Calculated properties

Zr3SnO8 [Cm] by optPBE-vdW → energy of mixing from SnO2 and ZrO2 in the C2/m structure -3.330 meV/atom